Calculated properties

Crystal & Space group & Case & Functional & Remark & Calculated energy gap [eV] \\
\hline
BaCoC2O6 & R-3m & spins alternating (10-10) planes & HSE06 hybrid DFT & doubtful: the cells may be in different spin or electronic states, so their differences needn't come from the stated change & 4.6 \\